Formula  Symmetry  Case  Method  Remark  Result
ruthenium (Ru)  P6_3/mmc  solute element Mo at the (0001)-oriented free surface, unreconstructed vicinal (01-19) surface, close-packed B steps (triangular microfacet) alternating with A steps, mean terrace width 10.5 Å, Mo substituting for a surface Ru atom at the terrace center, one Mo per 8.1 Å of step length  r²SCAN+rVV10 on rescaled PBEsol geometries  -  atomic magnetic moment of molybdenum 0.0 μB
(NH2 + H)/AlN(10-10) (one Al-NH2 bond per top Al, one N-H bond per top N)  -  surface N atom (bonded to 2 H and Al, and to Al of the adsorbate; donating 2 H bonds to N; level with the adsorbate-free surface's top heavy atom) beside the adsorbed product of the step N-H* + AlMe3 → N-AlMe2* + CH4, adsorbed at an areal density of 1.08/nm²  PBEsol ΔSCF on r²SCAN+rVV10 geometries  its lab check passed, but had no case like this; the product may have lower forms  BE(N 1s) relative to E_vac of the surface prior to adsorption (single-line experimental calibration) 402.56 eV; EB(N 1s) − EB(substrate N 1s) 1.62 eV
α-cristobalite SiO2(101) with 4.9 single Si-OH groups per nm²  -  reaction Zr-O-H* + Hf(NMe2)4 → Zr-O-Hf(NMe2)3* + HNMe2 (next cycle's ligand exchange; following O-H* + ZrCl4 → O-ZrCl3* + HCl and then O-ZrCl3* + H2O → O-ZrCl2(OH)* + HCl and then O-ZrCl2(OH)* + H2O → O-ZrCl(OH)2* + HCl and then O-ZrCl(OH)2* + H2O → O-Zr(OH)3* + HCl; the grafted Zr is bonded to one O and one OH of the surface), 1.63 nm² simulation cell  transition-state theory on HSE06-D3(BJ)//r²SCAN+rVV10  r2SCAN+rVV10 missed its lab check on barriers; a lower path may exist; the products lie above the transition state  log10 of the surface reaction rate constant in s⁻¹, starting from the adsorbed state, at 100 °C 11.1; log10 of the surface reaction rate constant in s⁻¹, starting from the adsorbed state, at 200 °C 11.4; log10 of the surface reaction rate constant in s⁻¹, starting from the adsorbed state, at 300 °C 11.6; log10 of the surface reaction rate constant in s⁻¹, starting from the adsorbed state, at 400 °C 11.7
an isolated pair of neutral V and Lu atoms  -  lowest electronic state found  scalar-relativistic r²SCAN  -  energy of the HOMO with the atoms 2.2 Å apart -3.50 eV
an isolated pair of neutral Be and Tl atoms  -  lowest electronic state found, relative to the separate atoms  scalar-relativistic CCSD(T)  not checked against measurements; lacks spin-orbit coupling, which matters here  interaction potential at an internuclear distance of 1.3 Å 15.48 eV; interaction potential at an internuclear distance of 1.4 Å 10.63 eV; interaction potential at an internuclear distance of 1.5 Å 7.325 eV; interaction potential at an internuclear distance of 1.6 Å 5.068 eV; interaction potential at an internuclear distance of 1.8 Å 2.218 eV; interaction potential at an internuclear distance of 2 Å 0.647 eV
non-crystalline Al2SiO5  -  reaction Al-O + HF → Al-F + H-O of one molecule with one Al-O bond, at a typical 1.75 Å bond making Al–O–Al angles of 93° and 146°, target Al bonded to 4 O, leaving O to 3 Al  transition-state theory on r²SCAN+rVV10  not checked against measurements; a learned potential made the glass; other bonds change too; the search is unsure in glasses with a metal; rough, as the saddle's unstable mode wasn't resolved; a higher saddle may lie on the way; no tunnelling or back reaction  decadic logarithm of the rate coefficient in s⁻¹ for a molecule in the site neighbouring the bond at 400 °C 2.6; log10 per-bond rate (s⁻¹, equilibrated with 1 bar of gas, 400 °C) -0.1; decadic logarithm of the rate coefficient in s⁻¹ for a molecule in the site neighbouring the bond at 900 °C 6.9; log10 per-bond rate (s⁻¹, equilibrated with 1 bar of gas, 900 °C) 2.3
the gas-phase silylation WH2Cp2 + SiH4 → WH(SiH3)Cp2 + H2  -  -  transition-state theory with Eckart tunneling on ωB97M-V//ωB97X-D3(BJ)  not checked against measurements  log₁₀[k∞(100 °C)/(cm³ molec⁻¹ s⁻¹)] -43.5; log₁₀[k∞(200 °C)/(cm³ molec⁻¹ s⁻¹)] -37.3; log₁₀[k∞(300 °C)/(cm³ molec⁻¹ s⁻¹)] -33.2; log₁₀[k∞(400 °C)/(cm³ molec⁻¹ s⁻¹)] -30.2
the gas-phase dissociation OAc → CO2 + CH3  -  parent molecule: the neutral radical of the acetato ligand  PBE0-D3(BJ)//ωB97X-D3(BJ)  not checked against measurements  BDE(0 K) -0.44 eV
amorphous InGaZnO4 of low density (5.53 g/cm³)  -  O atom (bonded to 2 In and 1 Zn at 1.97 to 2.07 Å), defect-free, quenched sample 6  LAK on r²SCAN geometries  such values missed their lab check; a learned potential made the glass  ¹⁷O quadrupolar coupling constant C_Q 4.32 MHz
an O vacancy near the interface of amorphous HfO2 on amorphous InGa3Zn2O8  -  1.0 Å into the amorphous HfO2 from interface 1, at a site bonded to 3 Hf  HISS  one site in one model; one charge is only metastable; includes a wider rearrangement of the stack; a lower structure may be missing; the same calculation in HSE06 missed its lab check  (+2/+1) charge transition level above the VBM of amorphous InGa3Zn2O8 6.10 eV; (+2/0) charge transition level above the VBM of amorphous InGa3Zn2O8 5.35 eV
NH2/NH-terminated β-Si3N4(0001) (6.0 NH2 nm⁻², 6.0 NH nm⁻²)  -  band of the antisymmetric N-C stretch of CH3 bonded to N (mixed with the skeletal bend at Si bonded to C and three N; 2 modes per cell) at the reacting site after the step N-H* + SiMe2(NMe2)2 → N-SiMe(NMe2)2* + CH4, slab model with a cell area of 1.5 nm²  r²SCAN+rVV10  such values missed their lab check in r2SCAN+rVV10; the product may have lower forms  minimum harmonic wavenumber among the band's modes 1189 1/cm; ν̃_harm of the band's highest-wavenumber component 1204 1/cm; harmonic vibrational wavenumber for light polarised along the surface normal 1195 1/cm; band position (harmonic, electric vector parallel to the surface) 1190 1/cm
alpha-quartz germanium dioxide  P3_121  F in an interstitial position (F_i), each chemical potential set to the energy per atom of the pure element  rev-vdW-DF2 with HSE06 band edges  a lower state may be missing; not checked against measurements  midgap formation energy -0.13 eV; equilibrium charge state for a mid-gap Fermi level -1 e
gas-phase dissociation SiMe3(OAc) → SiMe2(OAc) + CH3  -  -  PBE0-D3(BJ)//ωB97X-D3(BJ)  not checked against measurements  BDE(0 K) 3.81 eV
splitting of surface-bound C2H6 into 2 surface-bound CH3 fragments on silicon-terminated CoSi2(111)  -  -  r²SCAN+rVV10//rev-vdW-DF2  not checked against measurements  ΔE of reaction with adsorbates at infinite separation -0.58 eV
V_Si near the Si4O5N2/Si(001) interface  -  Si side of interface 2, depth 1.8 Å, site with 4 Si neighbors, EF = E_VBM of Si, Si reference  r²SCAN  one site in one model; not checked against measurements  defect formation energy in charge state +2 3.87 eV
P42/nmc HfO2 containing 6.25 cation% La, compensating O vacancies on 1.56% and further uncompensated O vacancies on 1.56% of the O sites  -  stress-free, Hf30La2O62 SQS supercell, one configuration  HSE  not checked against measurements; the tetragonal cell is distorted, and is tetragonal only on average  smallest of the three pseudocubic lattice parameters 5.122 Å; intermediate pseudocubic lattice parameter 5.122 Å; longest pseudocubic lattice parameter 5.166 Å